Simulation summary

orthorhombic ZnCaBaP2 (010) surface (Cmc21, orthorhombic), terminated by Ba over P / r²SCAN+rVV10 / out-of-plane displacement of outer barium atoms (positive away from the slab centre) -0.20 Å